Computed values

GGA-PBE run on BeCTeTi(112̄0) surface (R3m), 10.0 Å thick (remark: doubtful: the cells may differ in a second way, such as a distortion that only some of them made, so their differences needn't come from the stated change) finished: electron affinity χ = 4.42 eV
r²SCAN run on CaO₂Zn(112̄0) surface (R3̄m), 4.8 Å thick finished: electron affinity χ = 2.63 eV
PBE+D3(BJ) run on InAl2PAs2 (Imm2), (100) surface, 6.1 Å film finished: electron affinity χ = 4.91 eV
PBE+D3(BJ) run on O₄Pb₃Sn (Pm), nanosheet, 1 monolayer (remark: doubtful) finished: electron affinity χ = 2.62 eV
HSE06@PBE run on rutile SnO2 (P42/mnm), (100) surface, 9.5 Å film finished: electron affinity χ = 6.32 eV; vs experiment: SnO2 (P42/mnm): electron affinity = 4.8 eV
r2SCAN+rVV10 run on TlGaSeTe (P3m1), sheet, 2 layers (remark: doubtful) finished: electron affinity χ = 5.05 eV
HSE03 run on MoS₂Te₂W, nanosheet, with +2.4% equibiaxial strain applied in the sheet plane finished: electron affinity χ = 3.95 eV
SCAN run on MoSSe (P3m1), nanosheet, 1 monolayer (remark: doubtful) finished: electron affinity χ = 3.68 eV